Computed values

[r²SCAN] orthorhombic Ag3Al (0 2 1) surface (No. 59): surface energy = 0.9 J/m2
[HSE06+D3] triclinic Cu2ZnSnTeSe3 (No. 1): volume = 24 Å³/atom
[r²SCAN] hexagonal Hf5Sb3 (10-12) surface (No. 193): work function = 3.9 eV
[HSE06] ilmenite-type ZnMnO3: magnetic moment = 0.6 μB/atom
[r²SCAN] rhombohedral Zr8V15SbO56 (No. 146): density = 2.96 g/cm³, energy above competing phases = 15 meV/atom, cohesive energy = 6.29 eV/atom
[DD-r2SCANH with spin-orbit coupling] cubic ordered In0.75Al0.25As (No. 215): excess of the least direct gap over the band gap by DD-r2SCANH = 0.00 eV
[r²SCAN] rhombohedral La2Al17 (10-11) surface (No. 166): work function = 3.8 eV
[r2SCAN, against HSE06's band edges] CaTi2O5 (Pmmn), K on Ca's site: defect's acceptor level, above the valence-band top = 1.09 eV, defect's deepest level, from the nearer band edge = 1.09 eV